DFT results

* LiTaWN4 (P-1): r2SCAN ΔH_f -0.85 eV/atom
* Mn2NbSi (Fm-3m): r2SCAN ΔH_f -0.23 eV/atom
* MnCoGe2 (P2_1): r2SCAN ΔH_f -0.01 eV/atom
* MnGeBO5 (P-1): r2SCAN+U ΔH_f -2.11 eV/atom
* molybdenum monoxide (MoO) (C2/m): r2SCAN ΔH_f -1.48 eV/atom
* Fe2AgGe (P-3): r2SCAN ΔH_f -0.01 eV/atom
* Ba3Al2Ir2O12 (Pn-3m): r2SCAN ΔH_f -2.12 eV/atom
* Cu2VO3 (Amm2): r2SCAN+U ΔH_f -1.37 eV/atom
* karrooite (magnesium dititanate), no spin: r2SCAN+U ΔH_f -3.27 eV/atom; vs lab value: MgTi2O5 (Cmcm): formation enthalpy -2509.3 kJ/mol (298 K, solution calorimetry)
* Sc6InGaB2 (Fm-3m): r2SCAN ΔH_f -0.45 eV/atom
* Pt2CuAl (I4/mmm): r2SCAN ΔH_f -0.76 eV/atom
* Cs2HgPb (Cmcm): HSEsol ΔH_f -0.27 eV/atom
* Mn2CrSbS6 (P-3m1): r2SCAN+rVV10 ΔH_f -0.68 eV/atom
* K2LiIrH6 (P-3m1): r2SCAN ΔH_f -0.54 eV/atom
* Au2AgGa (I-4): r2SCAN ΔH_f -0.11 eV/atom
* Co2Sb2O5 (C2/m): r2SCAN+U+rVV10 ΔH_f -1.30 eV/atom
* FeCo2Pt3 (Cmmm): r2SCAN ΔH_f -0.23 eV/atom
* Mn2NF (C2/m): r2SCAN ΔH_f -1.30 eV/atom
* yttrium metaborate (YB3O6) (C2/c): r2SCAN+rVV10 ΔH_f -3.01 eV/atom
* Ga2SnVO4 (P1): r2SCAN+U+rVV10 ΔH_f -1.87 eV/atom
* Cu5ScO4 (P2_1/c): r2SCAN ΔH_f -1.28 eV/atom
* calcium zirconate (CaZrO3) (R3c): r2SCAN ΔH_f -3.58 eV/atom; vs lab value: CaZrO3 (Pnma): formation enthalpy -1766.9 kJ/mol, or -3.6625 eV/atom (298 K)
* ZnWN2 (P6_3/mmc): r2SCAN ΔH_f -0.41 eV/atom
* BeAl2Sn2N4 (P2_1/m): r2SCAN+rVV10 ΔH_f -0.91 eV/atom
* ScHfPt2GeAs (P2_1/m): r2SCAN+D4 ΔH_f -1.07 eV/atom
* Ca2Bi2(PO4)3Cl (P1): r2SCAN ΔH_f -2.46 eV/atom
* Mn2V3O8 (P6_3): r2SCAN+U ΔH_f -2.34 eV/atom
* LaAg5In2 (C2/m): r2SCAN ΔH_f -0.24 eV/atom
* Ti3MnC (P4/nmm): r2SCAN ΔH_f -0.34 eV/atom
* Mg7NiMn6O14 (R-3): HSE06 ΔH_f -2.30 eV/atom
* LuMoO3 (Cmcm): r2SCAN ΔH_f -2.75 eV/atom
* ZnSnO (P3m1): r2SCAN+rVV10 ΔH_f -0.98 eV/atom